Simulation summary

## MgHgSi2As4 (space group I-4)
r2SCAN shifted to the HSE06 gap results
RI (long-wavelength limit): 3.29
high-frequency dielectric constant: 10.8
index of refraction at 589 nm: 4.05
long-wavelength birefringence: 0.061
589 nm birefringence: 0.068
energy at which direct absorption first reaches 1 per micrometre: 1.66 eV

## potassium hexafluorobromate (space group R-3m)
r2SCAN shifted to the HSE06 gap results
RI (long-wavelength limit): 1.72
high-frequency dielectric constant: 2.97
index of refraction at 589 nm: 1.77
long-wavelength birefringence: 0.028
589 nm birefringence: 0.026
V_d: 21

## Ca3BiN (space group P63/mmc)
r2SCAN+rVV10 shifted to the HSE06 gap results
RI (long-wavelength limit): 3.09
high-frequency dielectric constant: 9.54
index of refraction at 589 nm: 3.55
long-wavelength birefringence: 0.297
589 nm birefringence: 0.324
energy at which direct absorption first reaches 1 per micrometre: 1.08 eV

## SiH2Se (space group Pnna)
r2SCAN+rVV10 shifted to the HSE06 gap results
RI (long-wavelength limit): 1.98
high-frequency dielectric constant: 3.90
index of refraction at 589 nm: 2.04
long-wavelength birefringence: 0.093
589 nm birefringence: 0.106
V_d: 23

## NiClF3 (space group P1)
r2SCAN+U+rVV10 shifted to the HSE06 gap results
RI (long-wavelength limit): 2.41
high-frequency dielectric constant: 5.81
index of refraction at 589 nm: 1.14
long-wavelength birefringence: 1.313
589 nm birefringence: 1.059
energy at which direct absorption first reaches 1 per micrometre: 1.07 eV

## LiLaNpO5 (space group C2/c)
r2SCAN shifted to the HSE06 gap results
RI (long-wavelength limit): 1.99
high-frequency dielectric constant: 3.96
index of refraction at 589 nm: 2.04
long-wavelength birefringence: 0.170
589 nm birefringence: 0.174
V_d: 31

## BeSiP2 (space group I-42d)
r2SCAN shifted to the HSE06 gap results
RI (long-wavelength limit): 2.91
high-frequency dielectric constant: 8.45
index of refraction at 589 nm: 3.11
long-wavelength birefringence: 0.004
589 nm birefringence: 0.009
energy at which direct absorption first reaches 1 per micrometre: 3.16 eV

## K2Bi2SeS3 (space group P1)
r2SCAN shifted to the HSE06 gap with spin–orbit coupling results
RI (long-wavelength limit): 2.66
high-frequency dielectric constant: 7.05
index of refraction at 589 nm: 3.25
long-wavelength birefringence: 0.513
589 nm birefringence: 0.953
energy at which direct absorption first reaches 1 per micrometre: 1.72 eV